Computed values

| crystal | symmetry | functional | result |
|---|---|---|---|
| monoclinic Au3O4 | P21/c | r2SCAN | shear modulus 31.3 GPa; Young's modulus 84.0 GPa; Poisson ratio 0.34; density 11.1 g/cm³; hydrostatic bulk modulus 77.8 GPa; universal anisotropy index 1.5 |
| tetragonal La2Ni3PtP4 | P-4m2 | r2SCAN | states at the Fermi level per eV per atom of its element (La 5d) 0.28; states at the Fermi level per eV per atom of its element (La 4f) 0.075; states at the Fermi level per eV per atom of its element (Ni 3d) 0.49; states at the Fermi level per eV per atom of its element (Pt 5d) 0.40; states at the Fermi level per eV per atom of its element (P 3p) 0.26 |